DFT-PBEsol run on BaCaCo₅Ge₄ (space group Cm, no. 8) finished: mean distance from Ba to its 11 nearest neighbours = 3.313 Å, mean distance from Ca to its 11 nearest neighbours = 3.196 Å